Simulation summary

4H-CSi [P6₃mc, #186], Ag at the Si position (AgSi), 4H polytype, hexagonal silicon site, q = -1, 2 unpaired spins by r2SCAN (remark: rough, as its electronic state depends on the k-points) -> off-center displacement of Ag 0.04 angstrom